rev-vdW-DF2 predicts that In2AlGa3Te5Se in Cm has a conduction-band effective mass of 0.16 m_e.
r2SCAN gives BaSrBi2NiTe2O12 in R3 a conduction-band effective mass of 1.64 m_e.
r2SCAN predicts that Li2Ba2ThS5 (lithium barium thorium sulfide) in C2/m has a conduction-band effective mass of 0.60 m_e.
r2SCAN predicts that ordered Cs0.5K2.5H2F in C2/m has a conduction-band effective mass of 1.07 m_e.
LDA predicts that BaCa2MgSn2O8 in P-3 has a conduction-band effective mass of 0.36 m_e.
PBEsol gives ordered Ga0.8Al0.2Sb in I-4 a conduction-band effective mass of 0.02 m_e.
rVV10 gives a 2D slab of ordered Hf0.25Zr0.5Ti0.25S2 in Pm (thickness 1 layer) a conduction-band effective mass of 0.60 m_e.
optPBE-vdW predicts that LaCrCl5F in I4mm (remark: doubtful) has a conduction-band effective mass of 1.08 m_e.